Calculated properties

Within DFT-r2SCAN, a Se$_{Si}$-S$_{Si}$ pair in silicon (minimum-energy configuration at every charge state) is found to have a (2+/1+) CTL above the VBM of 0.43 eV, a pressure coefficient of the (+2/+1) transition level relative to the valence band maximum of -9 meV/GPa and a d(E$_C$ − E$_T$)/dp, +2/+1 level of -9 meV/GPa.